Computed values

Q: What does DFT-r2SCAN give for Pb on Ca's site in CaF2 [Fm-3m] (remark: the spin is unsure)?
A: The Pb site-projected magnetic moment inside the PAW augmentation sphere, defect charge -3 is 0.28 Bohr magnetons.